Computed values

## non-crystalline SiO2 with 4.1 surface OH groups per square nanometer, (dimethylamino)dimethyl(3,3,3-trifluoropropyl)silane adsorbed, 1.45 nm² of surface per supercell
r²SCAN+rVV10 results
remark: one patch of a glass that a learned potential made; the slab has a lower form
change in the cell's dipole moment on adsorption (positive if its positive end points outward): 0.13 e Å
ΔE_ZPE of adsorption: 0.03 eV
harmonic adsorption entropy at 250 °C and 1 bar: -220 J/(mol K)